First-principles data

## Tl2Cd2TeO6 [#12]
HSE06 results
calculated VBM–CBM gap: 2.14 eV

## Cs5RbZnCoO5 [#8]
r²SCAN+U+rVV10 results
calculated VBM–CBM gap: 1.63 eV

## Na3Zn2AuO6 [#12]
r2SCAN results
calculated VBM–CBM gap: 1.96 eV

## LaCuS2 [#62]
HSE06 results
calculated VBM–CBM gap: 2.64 eV